| Formula | Space group | Case | Theory | Remark | Weakest principal silicon-29 hyperfine coupling [MHz] | Intermediate-magnitude principal value of the ²⁹Si hyperfine tensor [MHz] | ²⁹Si principal hyperfine coupling constant of largest magnitude [MHz] |
|---|---|---|---|---|---|---|---|
| 4H-carborundum | P63mc | complex formed by a boron substitutional on carbon and a boron substitutional on carbon, 4H polytype, charge -1, spin 1/2, on the quasi-cubic site of C and the quasi-cubic site of C, about Cs symmetry, nucleus: Si with 3 C at 1.89 to 1.91 Å and 1 B at 1.92 Å, 1.92 Å from the atom with the most spin, mean of 2 alike | HSE06 hybrid DFT | the isotropic part lacks core polarization | 14.2 | 14.7 | 15.6 |
| diamond cubic Si | Fd-3m | N on Si's site next to Sn on Si's site, charge 0, spin 1/2, about C3v symmetry, nucleus: Si with 4 Si at 2.35 to 2.36 Å, 7.78 Å from the atom with the most spin, mean of 3 alike | HSE06 hybrid DFT | the isotropic part lacks core polarization | -6.35 | -6.75 | -8.35 |
| beta-Si3N4 | P63/m | vacancy of Si, charge -1, spin 1/2, about C1 symmetry, nucleus: Si with 4 N at 1.69 to 1.74 Å, 1.69 Å from the atom with the most spin | HSE06 hybrid DFT | the isotropic part lacks core polarization | 19.5 | 26.8 | 27.6 |
| α-quartz silicon(IV) oxide | - | selenium substitutional on oxygen, charge -1, spin 1/2, about C1 symmetry, nucleus: Si with 3 O at 1.67 to 1.69 Å and 1 Se at 2.43 Å, with the most spin | HSE06 hybrid DFT | this charge is never the stable one; the isotropic part lacks core polarization | -1013 | -1023 | -1133 |